DFT results

near-interfacial C_i defect in the SiO2-on-4H-SiC(1-100) structure, 0.9 Å into the 4H-SiC from interface 1, bonded to 3 C at charge +2, bonded to 3 C + 1 Si at charge -2
functional: HSE06
remark: one site in one model; includes a wider rearrangement of the stack; the defect moves or rebonds away from this site; this method missed its lab check
vertical charge transition level (charge +2 to +1) above the valence-band maximum of 4H-SiC: 1.34 eV
E(q = +1, geometry of q = +2) − E(q = +1, relaxed geometry): 0.80 eV
configuration-coordinate difference ΔQ between the +2 and +1 charge states: 2.7 amu^½ Å